* ZrS3 (space group P21/m), +1% uniaxial strain along [100]: HSE06+D3 calculated band gap 1.96 eV; vs experiment: unstrained ZrS3 (monoclinic, P21/m): optical gap 2.17 eV (single crystal, optical transmission)
* RbGaGeBr6 (space group P312): DFT-r2SCAN cell volume per atom 35.7 Å3/atom
* RhCuAl6 (space group #225): DFT-PBEsol wavenumber of the lowest-lying optical phonon at the Brillouin zone centre (negative if imaginary) 77.17 cm-1
* Ti2ZnN MAX phase: HSE12s electronic density of states near the Fermi level (within about 0.2 eV) 0.354 states/eV per atom